Within DFT (r2SCAN), hexagonal UPdBi [P63mc, no. 186] is found to have a highest magnetic moment on any atom of 2.66 Bohr magnetons, a μ_0M_s of 0.00 T, a magnitude of the spin polarization at the Fermi level of 0.0 % and an energy change from FM to the most stable non-FM ordering of -8 meV per magnetic atom.
CrFeB3 [Cmcm] was studied in DFT (r2SCAN), where its highest magnetic moment on any atom equals 1.70 Bohr magnetons, its μ_0M_s equals 0.00 T, its magnitude of the spin polarization at the Fermi level equals 0.0 % and its energy change from FM to the most stable non-FM ordering equals -15 meV per magnetic atom.
monoclinic Tl3CuMn2S4 [Cm, no. 8] was studied in DFT (r2SCAN), where its highest magnetic moment on any atom equals 3.96 Bohr magnetons, its μ_0M_s equals 0.00 T and its energy change from FM to the most stable non-FM ordering equals -155 meV per magnetic atom.
orthorhombic MnCuGe [Pnma, no. 62] was studied in DFT (r2SCAN), where its highest magnetic moment on any atom equals 3.75 Bohr magnetons, its μ_0M_s equals 0.00 T, its magnitude of the spin polarization at the Fermi level equals 0.0 % and its energy change from FM to the most stable non-FM ordering equals -46 meV per magnetic atom.
Within DFT (r2SCAN), triclinic Co2F7 [P-1, no. 2] (remark: the magnetic order is undecided) is found to have a highest magnetic moment on any atom of 2.85 Bohr magnetons, a μ_0M_s of 0.00 T and an energy change from FM to the most stable non-FM ordering of 0.0 meV per magnetic atom.
monoclinic Cu4Au2O7 [C2, no. 5] was studied in r2SCANh, where its highest magnetic moment on any atom equals 0.68 Bohr magnetons, its μ_0M_s equals 0.00 T and its energy change from FM to the most stable non-FM ordering equals -23 meV per magnetic atom.
Within DFT (r2SCAN), Li3MnSb2 [I-42d] is found to have a highest magnetic moment on any atom of 4.15 Bohr magnetons, a μ_0M_s of 0.35 T, a magnitude of the spin polarization at the Fermi level of 100 % and an energy change from FM to the most stable non-FM ordering of 93 meV per magnetic atom.
Within DFT (r2SCAN), KNbF3 [Pm-3m] is found to have a highest magnetic moment on any atom of 1.51 Bohr magnetons, a μ_0M_s of 0.00 T and an energy change from FM to the most stable non-FM ordering of -99 meV per magnetic atom.
Within hybrid DFT (HSE06), orthorhombic LiMnPd2O4 [Cccm, no. 66] is found to have a highest magnetic moment on any atom of 3.21 Bohr magnetons and a μ_0M_s of 0.00 T.
trigonal Fe4NiP [P-3m1, no. 164] was studied in DFT (r2SCAN), where its highest magnetic moment on any atom equals 2.92 Bohr magnetons, its μ_0M_s equals 1.90 T, its magnitude of the spin polarization at the Fermi level equals 3 % and its energy change from FM to the most stable non-FM ordering equals 101 meV per magnetic atom.
Within r2SCAN+rVV10, hexagonal U5Sb4 [P63/mcm, no. 193] (remark: the magnetic order is undecided) is found to have a highest magnetic moment on any atom of 3.18 Bohr magnetons, a μ_0M_s of 0.86 T, a magnitude of the spin polarization at the Fermi level of 53 % and an energy change from FM to the most stable non-FM ordering of 3 meV per magnetic atom.
Within DFT (PBE), tetragonal Ca2EuMg2 [P42/mnm, no. 136] is found to have a highest magnetic moment on any atom of 6.94 Bohr magnetons, a μ_0M_s of 0.00 T, a magnitude of the spin polarization at the Fermi level of 0.0 % and an energy change from FM to the most stable non-FM ordering of -10 meV per magnetic atom.